DFT results

1. ordered Hf0.5Zr0.5O2 (Pc, #7), Al–Ti defect pair (Al(Hf)–Ti(Hf)), an ordered alloy: HSE06 (remark: Al_Hf–Ti_Hf(+1) can rearrange into a lower defect; Al_Hf–Ti_Hf can rearrange into a lower defect; the host may rearrange around Al_Hf–Ti_Hf(+1)) transition level above valence band (+1/0) 0.63 eV, transition level below conduction band (+1/0) 4.96 eV
2. monoclinic hafnium oxide (P21/c, #14), In–Li defect pair (In(Hf)–Li(i)): PBE0 transition level above valence band (+1/0) 0.68 eV
3. AgCuIn2S4 (I-42m, #121), Mg-on-In substitution: r2SCAN with HSE06 band edges transition level above valence band (0/-1) 0.08 eV, transition level below conduction band (0/-1) 1.00 eV
4. Ca3In2Si3O12 garnet, H interstitial defect: r2SCAN with HSE06 band edges transition level above valence band (+1/-1) 3.99 eV, transition level below conduction band (+1/-1) 1.68 eV
5. Y3CuSiS7 (P63, #173), N-on-S substitution, site 6c at 0.11 0.58 0.74: DD-RSH-CAM transition level above valence band (+1/0) 0.82 eV, transition level below conduction band (+1/0) 2.30 eV, transition level above valence band (0/-1) 0.93 eV, transition level below conduction band (0/-1) 2.19 eV
6. tin(IV) sulfite (P21/c, #14), Sb-on-Sn substitution: r2SCAN with HSE06 band edges transition level above valence band (+1/-1) 2.38 eV, transition level below conduction band (+1/-1) 1.99 eV
7. parawollastonite (calcium metasilicate), Li-on-Ca substitution, site 4e at 0.03 0.12 0.25: r2SCAN with HSE06 band edges (remark: further charges may be stable) transition level above valence band (0/-1) 1.97 eV, transition level below conduction band (0/-1) 4.74 eV
8. monoclinic zirconia, Ag-on-Zr substitution: DD-RSH-CAM transition level above valence band (-2/-3) 3.24 eV, transition level below conduction band (-2/-3) 3.04 eV
9. Ag3Sn2Ge3P6 (I-43m, #217), Se-on-P substitution: r2SCAN with HSE06 band edges (remark: further charges may be stable) transition level above valence band (+1/-1) 0.44 eV, transition level below conduction band (+1/-1) 0.06 eV
10. silicon, Sn–N defect pair (Sn(Si)–N(i)): r²SCAN transition level above valence band (+1/0) 0.36 eV, transition level above valence band (0/-1) 0.80 eV
11. defect chalcopyrite zinc thiogallate (I-4, #82), S on the Zn site: r2SCAN with HSE06 band edges (remark: further charges may be stable) transition level above valence band (-1/-2) 2.19 eV, transition level below conduction band (-1/-2) 1.36 eV
12. Ga3Al2P3S3 (Pmm2, #25), vacancy on the Al sublattice: r2SCAN with HSE06 band edges transition level above valence band (-1/-2) 1.61 eV, transition level below conduction band (-1/-2) 1.06 eV, transition level above valence band (-2/-3) 2.02 eV, transition level below conduction band (-2/-3) 0.65 eV
13. chalcopyrite cadmium silicon arsenide (I-42d, #122), Li-on-Cd substitution: HSE06 transition level above valence band (0/-1) 0.02 eV, transition level below conduction band (0/-1) 1.41 eV
14. zinc selenide, Se on the Zn site: DD-RSH-CAM transition level above valence band (+2/+1) 0.57 eV, transition level below conduction band (+2/+1) 2.49 eV, transition level above valence band (+1/0) 0.96 eV, transition level below conduction band (+1/0) 2.10 eV, transition level above valence band (0/-1) 2.21 eV, transition level below conduction band (0/-1) 0.85 eV
15. Ga2TeSe4 (I4/m, #87), I-on-Se substitution: HSE06 (remark: further charges may be stable) transition level above valence band (+1/0) 1.85 eV, transition level below conduction band (+1/0) 0.35 eV
16. Ca5MgTe6 (C2/m, #12), Nd-on-Ca substitution, site 4g at 0 0.33 0: r2SCAN+rVV10 with HSE06 band edges (remark: 4f levels left out) transition level above valence band (+1/0) 2.16 eV, transition level below conduction band (+1/0) 0.21 eV